First-principles data

[mBJ] cubic SrF2 (Fm-3m): calculated widest band gap in the vicinity of the Fermi level = 10.95 eV, calculated HOMO-LUMO gap = 10.95 eV
[DFT (PBEsol)] HfZrO4 (P-4m2), F substituting for O (next to 2 Zr), 25% F (remark: doubtful): calculated widest band gap in the vicinity of the Fermi level = 3.492 eV
[hybrid DFT (HSE06)] ScCl3 (No. 148), ε_biaxial = +1.5%, strain plane (0001): calculated widest band gap in the vicinity of the Fermi level = 5.233 eV, calculated HOMO-LUMO gap = 5.233 eV
[DFT-LDA] Sc2InAlO6 (No. 146): calculated widest band gap in the vicinity of the Fermi level = 3.727 eV, calculated HOMO-LUMO gap = 3.727 eV